First-principles data

* Cr→Rh substitution (Cr in place of Rh) at the Σ3 (111)[1$\bar{1}$0] symmetric tilt GB in CsCl-structure RhAl, substituting on the most compressed Rh site, one solute atom per 0.61 nm²: r²SCAN (remark: not checked against measurements) segregation energy from substitutional solution in the RhAl bulk (negative when the solute is bound) -0.19 eV